First-principles data

We ran RPBE on Sb at the Σ11 (332)[1-10] STGB in bcc Mo (one solute atom per 0.93 nm²) (remark: the same calculation in r2SCAN missed its lab check) and found that its solute binding energy at the most stable site relative to a substitutional site in bulk Mo, negative if bound is -0.83 eV.